At the PBEsol level, CoNiC₂ (space group #6) shows a mean distance between the C site and its first-shell neighbors of 1.979 Å.